First-principles data

* orthorhombic Nb-Cu compound NbCu2 (Immm): revTPSS (remark: doubtful) density of states within about 0.2 eV of the Fermi level 0.549 states/eV per atom, mean Fermi velocity 3.880 10⁵ m/s
* trigonal Y-Pt-Pd-Al compound Y2Pt3PdAl2 (P3m1): revTPSS density of states within about 0.2 eV of the Fermi level 0.518 states/eV per atom
* HfWS3Se (R3m), on the lattice of TiWS3Se: r2SCAN density of states within about 0.2 eV of the Fermi level 0.211 states/eV per atom
* rhombohedral Ir-Ni compound Ir3Ni (R-3m): LDA density of states within about 0.2 eV of the Fermi level 1.269 states/eV per atom, mean Fermi velocity 4.094 10⁵ m/s, largest spin moment on one atom 0.000 μB
* trigonal hafnium tantalum selenide HfTaSe4 (P-3m1), under biaxial strain of +1.5% in the (0001) plane, other dimensions fixed: rev-vdW-DF2 density of states within about 0.2 eV of the Fermi level 0.428 states/eV per atom, energy relative to the unstrained cell 4.475 meV/atom, mean in-plane stress, positive in tension 2.107 GPa
* GePb3 (Pmmn): rev-vdW-DF2 density of states within about 0.2 eV of the Fermi level 0.265 states/eV per atom
* CuSb (P21/m), at 4 GPa: r2SCAN density of states within about 0.2 eV of the Fermi level 0.379 states/eV per atom, mean Fermi velocity 10.19 10⁵ m/s
* KCaTa2O6 (Fm-3m): PBEsol density of states within about 0.2 eV of the Fermi level 0.160 states/eV per atom, shear modulus (Hill average) 104.0 GPa, Young's modulus (Hill average) 266.8 GPa, elastic constant C11 440.0 GPa, elastic constant C12 87.01 GPa, elastic constant C44 71.91 GPa